DFT results

CaAl2As2 (space group P63/mmc), elements: metals by r²SCAN+rVV10 -> energy cost of the most favourable interchange of two atoms of different species 3.78 eV